β-ZrF4(-111) slab, top Zr atom (originally bonded to 6 F) carrying 2 Me2amd (the surface has 2 F fewer; Me2amd = N,N'-dimethylacetamidinate), in-plane supercell area: 1.80 nm2 by r2SCAN+rVV10 → Bader charge on Zr 2.67 e, total Bader charge of the ligands -0.96 e, outward displacement Δz of the zirconium atom 0.48 Å, bond length from the Zr atom to its nearest bonded surface atom 2.18 Å, number of surface bonds retained by the Zr atom 4